Calculated properties

formula & space group & system & theory & remark & result \\
\hline
V_As–H pair near the Al₂O₃/In₀.₅Ga₀.₅As(001) heterointerface, cation-terminated substrate & - & depth 2.0 Å in In₀.₅Ga₀.₅As from interface 1, upper cation-terminated In₀.₅Ga₀.₅As(001)/Al₂O₃ interface & r²SCAN & one site in one model; shallow levels aren't counted; includes a wider rearrangement of the stack & stable charge across the gap of In0.5Ga0.5As 0.00 e \\
bond scission Si₃H₈* → SiH₃SiH₂SiH₂* + H* on Ru/Si-terminated CsCl-structure RuSi(110) bearing 2.1 coadsorbed trimethylenemethane per nm² & - & 0.97 nm² cell, tmm: trimethylenemethane & harmonic transition-state theory on r2SCAN+rVV10//rev-vdW-DF2 & the same calculation in rev-vdW-DF2 missed its lab check on clean surfaces' barriers; an adsorbate has partly split; it may split as it lands & log10 of the forward rate constant in s⁻¹ (200 °C) -0.1; log10 of the forward rate constant in s⁻¹ (300 °C) 2.1; log10 of the forward rate constant in s⁻¹ (400 °C) 3.6 \\
amorphous InGaZnO_x (In/Ga/Zn molar ratio 3/2/1) & - & O atom (bonded to 1 Ga and 2 Zn at 1.82 to 2.10 Å), defect-free quenched configuration #3 & r²SCAN & such values missed their lab check; a learned potential made the glass & quadrupole coupling C_Q of ¹⁷O 4.36 MHz; field-gradient asymmetry η 0.76 \\
hydroxylated m-HfO₂(1̄11), OH_t = 2.3 nm⁻² and OH_br = 2.3 nm⁻² (t = terminal, br = bridging) & - & reaction O-W(NtBu)2(NMe2)* + H2O → O-W(NtBu)2(OH)* + HNMe2 (co-reactant's ligand exchange; following O-H* + W(NtBu)2(NMe2)2 → O-W(NtBu)2(NMe2)* + HNMe2; the grafted W is bonded to two O of the surface), periodic surface cell, 1.31 nm² & ωB97M-V//r2SCAN+rVV10 & not checked against measurements & adsorption energy before reaction (negative if bound) -1.31 eV; reaction energy (from the separated reactants to the separated products) -0.25 eV; reaction energy (from the separated reactants to the separated products, at the best site found) -0.49 eV; reaction energy (from the separated reactants to the adsorbed products, before desorption) -1.03 eV; desorption energy of the gaseous product 0.78 eV \\
H interstitial close to the Si(001)/Si₂N₂O interface & - & interface 1, 2.7 Å deep in Si, 1 bonded N neighbours when charged +1, 1 bonded Si when charged -1 & r²SCAN & one site in one model; a metastable level in HSE06; the same calculation in HSE06 missed its lab check & transition level above valence band of Si (0/-1) 0.47 eV \\
aqueous [Ga(C7H6N2)(OH)(H2O)4]²⁺ & - & octahedral, singlet, ligand bound by 1 ring N, protonated at ring N; ligand, in any protonation state: benzimidazole & B3LYP-D4/C-PCM with no outer waters & - & bond length from Ga to the ligand's ring N 2.004 Å; bond length from Ga to hydroxide 1.855 Å; shortest bond length from Ga to water 2.065 Å; longest bond length from Ga to water 2.111 Å \\
F segregated at the Σ5 (210)[001] symmetric tilt grain boundary in bcc W & - & A = 0.90 nm² per solute & PBEsol & only its sign in r2SCAN was checked against measurements & Rice-Wang change in the work of separation per solute atom (negative if embrittling) (solute at its most stable site on either fracture surface) -3.88 eV \\
nitrogen vacancy near the Al₂SiO₅/GaN(0001) interface & - & interface 1 (Al₂SiO₅ on Ga-polar GaN(0001)), 1.5 Å into the GaN & r²SCAN & one site in one model; one charge is only metastable; the defect moves or rebonds away from this site; the same calculation in HSE06 missed its lab check & transition level above valence band of GaN (+1/0) 2.75 eV; transition level above valence band of GaN (+1/-1) 2.47 eV \\
c-In₂O₃ & - & Mo replacing In (Mo_In), charge +2, spin 1/2, on the In site with 6 O at a mean 2.19 Å, about C2 symmetry, nucleus: Mo with 6 O at 1.87 to 2.19 Å, part of the defect and with the most spin & PBEsol on HSE06 geometries & transition-metal guests' couplings missed their lab check; the orbital term is left out, and may be large & isotropic ⁹⁵Mo hyperfine coupling a 47.3 MHz; axial ⁹⁵Mo hyperfine coupling b (A∥ = a + 2b) 26.8 MHz \\
Bi/Rh(111) (single adatom, B step, triangular microfacet) & - & - & transition-state theory on RPBE with PBEsol's prefactor & the same calculation in r2SCAN+rVV10 missed its lab check on barriers; the prefactor is assumed, and may be tenfold off & rate per path of descending the step by exchange (25 °C) 110 s⁻¹; rate per path of descending the step by exchange (100 °C) 12000 s⁻¹; rate per path of descending the step by exchange (250 °C) 2.4e+06 s⁻¹; rate per path of descending the step by exchange (400 °C) 4.6e+07 s⁻¹ \\
MgO & - & Zr replacing Mg (Zr_Mg), total magnetic moment 0 μB for q = +2 and 1 μB for q = +1 & r²SCAN & this method missed its lab check & transition level above valence band (+2/+1) 4.17 eV; transition level below conduction band (+2/+1) 1.52 eV \\
nickel interstitial in amorphous InGaZnO₄ & - & in charge state +2, E_F = (E_VBM + E_CBM)/2, averaged over the most favourable site per cell & r2SCAN+rVV10 on r2SCAN geometries & not checked against measurements; a learned potential made the glass & solution energy (against bulk Ni) -1.72 eV; solution energy (against a free Ni atom) -6.56 eV \\
α-quartz SiO₂ & - & B interstitial (Bᵢ), M_tot = 1 μ_B at q = 0, M_tot = 0 μ_B at q = -1, metastable state at q = 0 & DD-r2SCAN & one charge is never the lowest (negative U); such values missed their lab check & relaxation energy (charge 0, from the geometry of charge -1) 1.70 eV; relaxation energy (charge -1, from the geometry of charge 0) 2.21 eV \\
gas-phase dissociative ionization e⁻ + Co(MeCp)(chd) → Co(chd)⁺ + MeCp + 2 e⁻ & - & chd: 1,3-cyclohexadiene & PBE0-D3(BJ)//ωB97X-D3(BJ) & not checked against measurements & thermochemical threshold energy at 0 K 9.77 eV \\
bare Ta(110) surface & - & Xe atom (no bond to the surface) of reacted XeF2 (split into Xe (with no bond to the surface) and 2 × F (on Ta)), θ = 0.81 nm⁻² & r2SCAN ΔSCF on r2SCAN+rVV10 geometries & its lab check passed, but had no case like this; other products may be lower & core-level Xe 3d5/2 binding energy (from the Fermi level, calibrated to one measured line) 670.35 eV \\
rutile SnO2 & P42/mnm & Al on Sn's site next to N on O's site, charge -1, spin 1/2, about C2v symmetry, nucleus: O with 1 Al at 1.97 Å and 2 Sn at 2.04 to 2.05 Å, 2.79 Å from the atom with the most spin, mean of 4 alike & HSE06 & - & principal ¹⁷O hyperfine value (smallest in size) -0.60 MHz; principal ¹⁷O hyperfine value (middle in size) -0.70 MHz; principal ¹⁷O hyperfine value (largest in size) -7.19 MHz; core-polarization part of the isotropic ¹⁷O hyperfine coupling 1.52 MHz \\
SiClF₃* dissociation into SiF₃* and Cl* on the Si-terminated (112) surface of tetragonal WSi₂ with 9.6 preadsorbed F atoms per nm² & - & cell cross-section 1.24 nm^2 & harmonic transition-state theory on RPBE//rev-vdW-DF2 & the surface itself rearranges; the layer rearranges into a higher form than its reference, and a lower one may exist; an adsorbed state may be short-lived; the barrier may be too high, as the path starts above the reactants' lowest state; may include a further rebuilding of the surface & log10 of the backward rate constant in s⁻¹ (300 °C, per site at unit coverages) -5.3 \\
cubic BAs & - & Ti interstitial (Tiᵢ), defect charge +1, spin moment 3 μ_B, phonon-electron scattering not included & r2SCAN + T-matrix and Boltzmann transport & this method missed its lab check on dopants that give free carriers; leaves out scattering by the defect's spin or reorientation & lattice thermal conductivity at 300 K (1e17 defects/cm³) 1400 W/(m K); lattice thermal conductivity at 300 K (1e18 defects/cm³) 1050 W/(m K); lattice thermal conductivity at 300 K (1e19 defects/cm³) 395 W/(m K); lattice thermal conductivity at 300 K (1e20 defects/cm³) 128 W/(m K); lattice thermal conductivity at 300 K (1e21 defects/cm³) 54.0 W/(m K) \\
amorphous InGaZnO_x (In/Ga/Zn molar ratio 1/3/6) & - & O atom (bonded to 2 Ga and 2 Zn; 3.16 Å from the defect) at an O vacancy holding one H (charge +1; as H on metal; the missing O was bonded to 1 In, 1 Ga and 2 Zn; nearest metals Zn at 1.9 Å, Zn at 2.0 Å, Ga at 2.4 Å, In at 2.4 Å and Zn at 2.9 Å) & LAK on r2SCAN geometries & such values missed their lab check; a learned potential made the glass & quadrupole coupling C_Q of ¹⁷O 3.63 MHz \\
O_i near the SiO₂/4H-SiC(11̄00) interface & - & 1.8 Å into 4H-SiC from interface 2, bonded to 1 C + 1 Si at charge +2 and to 3 Si at charge -2 & HSE06 & one site in one model; one charge is only metastable; includes a wider rearrangement of the stack; the defect moves or rebonds away from this site; this method missed its lab check & transition level above valence band of 4H-SiC (0/-2) 3.56 eV; transition level below conduction band of 4H-SiC (0/-2) -0.43 eV; transition level above valence band of amorphous SiO2 (0/-2) 6.06 eV; transition level below conduction band of amorphous SiO2 (0/-2) 1.42 eV \\
reaction of H₂O₂ with NbO(OH)₂–ONbO(OH)₂ (model compound for Nb₂O₅) in water that cleaves the Nb–O linkage but not the reagent's O–O bond & - & explicit solvation by 3 further H2O, 1 mol dm⁻³ etchant, mechanism in which the metal first coordinates the new ligand & r2SCAN-D4/SMD//B3LYP-D4 & this method missed its lab check; no saddle was found, so a constrained structure stands in for it; includes the metal's uptake of water; the metal may hold too few waters; forms with a further bridge, which can be much lower, were left out & Gibbs energy of the fourth transition state relative to the separated reactants (Nb-O breaks, 25 °C) -27.7 kJ/mol \\
a-GaZnO (Ga:Zn = 1:1) & - & O atom (bonded to 1 Ga and 2 Zn; 2.85 Å from the defect) at an O vacancy holding two H (charge +2; as one H on metal and a hydroxyl; the missing O was bonded to 2 Ga and 1 Zn; nearest metals Ga at 1.7 Å, Ga at 1.9 Å, Zn at 2.3 Å, Zn at 2.7 Å and Ga at 3.4 Å) & HSE06 on r2SCAN geometries & such values missed their lab check; a learned potential made the glass & quadrupole coupling C_Q of ¹⁷O -4.42 MHz \\
rhodium interstitial in amorphous MgAl₂O₄ & - & in charge state +1, E_F = (E_VBM + E_CBM)/2, averaged over the most favourable site per cell & PBEsol on r2SCAN geometries & not checked against measurements; a learned potential made the glass & solution energy (against bulk Rh) 3.62 eV; solution energy (against a free Rh atom) -3.05 eV \\
the aqueous half-reaction [VOF5]²⁻ + H⁺ + e⁻ ⇌ [VF5(OH)]²⁻ & - & - & ωB97M-V/C-PCM//B3LYP-D4 with no outer waters & the same calculation in ωB97M-V/SMD missed its lab check & standard reduction potential vs SHE 1.05 V \\